{"formula": "ordered In0.75Ga0.25Se", "sg": "R3m", "case": "+2% (0001) biaxial strain", "xc": "r2SCAN+D3(BJ)", "ΔE vs. the undeformed cell [meV/atom]": 6.070, "mean biaxial stress (tension positive) [GPa]": 1.701}
{"formula": "SiGe4C3", "sg": "I-42m", "case": "+4.5% (100) biaxial strain", "xc": "rSCAN", "ΔE vs. the undeformed cell [meV/atom]": 46.47, "mean biaxial stress (tension positive) [GPa]": 11.31}
{"formula": "D019 MoIr3", "case": "-0.5% (0001) biaxial strain", "xc": "MACE-MPA-0 (machine-learned potential)", "ΔE vs. the undeformed cell [meV/atom]": 1.868, "mean biaxial stress (tension positive) [GPa]": -4.173}
{"formula": "Fe8Ag", "sg": "I4/mmm", "case": "under biaxial strain of -3.6% in the (001) plane, other dimensions fixed", "xc": "EAM (force field)", "ΔE vs. the undeformed cell [meV/atom]": 37.49, "mean biaxial stress (tension positive) [GPa]": -14.57}
{"formula": "NaSrHgBi", "sg": "F-43m", "case": "-1.5% biaxial strain in the (001) plane", "xc": "PET-MAD-S 1.6 (machine-learned potential)", "ΔE vs. the undeformed cell [meV/atom]": 2.482, "mean biaxial stress (tension positive) [GPa]": -0.849}
{"formula": "CsAs4N3O6", "sg": "P6/mmm", "case": "applied [1-100]–[11-20] shear of +1.8%", "xc": "DFT (r2SCAN)", "ΔE vs. the undeformed cell [meV/atom]": 0.763, "shear stress [GPa]": 0.752}
{"formula": "cubic Mn3Ga", "sg": "Fm-3m", "case": "under biaxial strain of +3% in the (111) plane, other dimensions fixed", "xc": "DFT (r2SCAN)", "remark": "doubtful", "ΔE vs. the undeformed cell [meV/atom]": 17.16, "mean biaxial stress (tension positive) [GPa]": 6.488}
{"formula": "CaGeO3 wollastonite", "sg": "P-1", "case": "+2.4% biaxial strain in the (001) plane, other dimensions held", "xc": "PET-OMAD-S (machine-learned potential)", "ΔE vs. the undeformed cell [meV/atom]": 9.863, "mean biaxial stress (tension positive) [GPa]": 4.335}
{"formula": "CsPdO6Br", "sg": "P312", "case": "+2.25% (11-20) biaxial strain", "xc": "DFT (r2SCAN)", "ΔE vs. the undeformed cell [meV/atom]": 4.624, "mean biaxial stress (tension positive) [GPa]": 2.182}
{"formula": "Ca2TiSnPN3", "sg": "Pm", "case": "-1.2% (001) biaxial strain", "xc": "PET-OMAD-S (machine-learned potential)", "ΔE vs. the undeformed cell [meV/atom]": 2.884, "mean biaxial stress (tension positive) [GPa]": -2.603}
{"formula": "aluminum telluride (Al2Te3)", "sg": "I4_1md", "case": "+3.6% axial strain along [110] at fixed cross-section", "xc": "CHGNet 0.3.0+D3(BJ) (machine-learned potential)", "ΔE vs. the undeformed cell [meV/atom]": 3.295, "axial stress under uniaxial loading (tensile positive) [GPa]": 0.948}
{"formula": "ordered Mg0.2Zn0.8O", "sg": "Immm", "case": "+1% (001) biaxial strain", "xc": "rigid-ion Morse (force field)", "ΔE vs. the undeformed cell [meV/atom]": 2.092, "mean biaxial stress (tension positive) [GPa]": 3.617}